DFT results

ScPdNS [P4/mmm, #123], at the lattice parameters of ScNiNS by HSE06 hybrid DFT → theoretical energy band gap 0.00 eV
ordered CuInTe₁.₅S₀.₅ [C2, #5] by HSE06 hybrid DFT → theoretical minimum direct band gap 0.965 eV
IrNiCuAl [Pmmm, #47] by optPBE-vdW → wavenumber of the lowest-lying optical phonon at the Brillouin zone centre (negative if imaginary) 114.5 1/cm
Ni₂Ge [P4/nmm, #129] by MS1 (remark: doubtful: it includes the strain energy of another functional's geometry) → formation energy per atom -0.30 eV per atom [experiment: Ni2Ge (Pnma): formation enthalpy = -26.3 kcal/mol (298 K)]
YTi2N3 [I4/mmm], +1% biaxial strain in the (001) plane by r2SCAN meta-GGA → lattice parameter along the a axis 3.224 angstrom, c-axis length 13.24 angstrom, theoretical density 5.468 g/cc, average nearest-neighbor distance 2.093 angstrom, smallest first-neighbour distance of yttrium 2.280 angstrom, maximum distance from Y to its first-shell neighbors 2.339 angstrom
Cs4CdZnSn2 [C2/m] by HSE06 hybrid DFT → theoretical energy band gap 0.86 eV
In₄AlN₃P₂ [Cm, #8] by PET-OMAD-S (machine-learned potential) → shear modulus (VRH average) 41.23 GPa, isotropic Young's modulus in the Voigt–Reuss–Hill (VRH) scheme 109.1 GPa, VRH Poisson's ratio 0.323, HV (empirical estimate) 6.226 GPa, longitudinal sound speed in the polycrystalline material 5.322 km/s, speed of sound (shear waves, polycrystal) 2.723 km/s
Sc₂FeIr [P4/mmm, #123] by MACE-MPA-0 (machine-learned potential) → mean atomic volume 16.2 Å3/atom
NaLaHf2O6 [R3] by HSE06+BSE (remark: doubtful) → binding energy E_bind of the lowest momentum-direct exciton 0.784 eV, energy of the lowest optically active exciton 5.101 eV, n at 589 nm including e–h interaction 2.071
Hf₂ZrSe₆ [R3̄, #148] by evGW0@r²SCAN → theoretical energy band gap 1.35 eV
KLaHf₂O₆ [Amm2, #38], 5 GPa by DFT (PBEsol) → mean atomic volume 13.2 Å3/atom
Co₃Pd₂Fe₃ [P3m1, #156] by DFT (PBEsol) → DOS near EF (about ±0.2 eV) 1.216 states/eV per atom, degree of spin polarisation around EF -65.70 %, largest single-site spin moment (m_max) 2.643 μ_B